First-principles data

crystal	symmetry	method	DOS at the Fermi level [per eV per atom]
CeMoN3	Pnma	DFT-r2SCAN	0.51